Computed values

Calculations on FeNiHf2O6 (R3) (+4.5% biaxial strain in the (0001) plane, other dimensions held) with DFT-PBEsol yield a mean nearest-neighbour distance of 2.092 angstrom, a shortest Ni–X distance (X in the first shell) of 2.178 angstrom and a maximum distance from Ni to its first-shell neighbors of 2.257 angstrom.